1. Sr3Rh4Sn13 (Pm-3n), neutral Rh vacancy, Rh-rich: r2SCAN unrelaxed formation energy 2.60 eV, change of net moment 0.0 μB
2. Ba₂Re₆S₁₁(101̄4) slab (R3̄c), outermost layer S, subsurface S, Re and S: r2SCAN empty surface states below conduction bottom 0.61 eV, tensile surface stress averaged over directions 0.6 N/m